Crystal; System; Theory; Remark; Result
Cl-covered Si(111); "reaction SiH4(g) + Cl* → H* + SiH3Cl(g) (exchange with a surface group; the two bonds swap partners) at a surface Si atom, 1.15 nm² cell"; r2SCAN+rVV10; -; length of the new H-Si bond in the product 1.49 Å
otherwise unpassivated Si(001)-(2×1); "reaction PH2* → PH* + H* (decomposition of an adsorbed fragment; the group's H moves to a surface Si atom that is two bonds from its site, and its P atom bonds to a surface Si atom that is two bonds from its site) at the two atoms of one dimer (Ge-PH2 and Ge-H), 2.36 nm² supercell"; r2SCAN+rVV10; a bare dimer is flat rather than buckled in some state; "length of the new H-Si bond in the product 1.49 Å; length of the new P-Si bond in the product 2.38 Å"